crystal & case & functional & remark & mean length of the stretching bonds [Å] & Cartesian force constant between the bond's two atoms (along the bond) [eV/Å²] & share of the named motion in the band [%] \\
\hline
alpha-cristobalite SiO₂ (101) surface carrying 4.9 × 10¹⁴ single silanols/cm² & band of the Hf-N stretch of N bonded to two C and Hf (mixed with the rock of CH3 bonded to N; symmetric N-C stretch of CH3 bonded to N; the higher in wavenumber of 2 such; one mode per cell) at the reacting site after the step O-H* + HfCp(NMe2)3 → O-Hf(C5H5)(NMe2)2* + HNMe2, 1.6 nm² surface cell & r2SCAN+rVV10 & the product may have lower forms & 2.011 & 19.5 & 42 \\